Calculated properties

amorphous Si3N4 with 4.3 NH2 and 4.3 NH per nm², reaction Mo(CO)6 → Mo(CO)5* + CO at a full inhibitor layer of butanal (bound by butanal → C4H8O*; 0.9 per nm²), 1.16 nm² cell by r²SCAN+rVV10 (remark: one patch of a glass that a learned potential made; the slab has a lower form) => d$_{TS}$(Mo–N), reacting atoms 2.85 Å, d$_{TS}$(Mo–C), reacting atoms 2.74 Å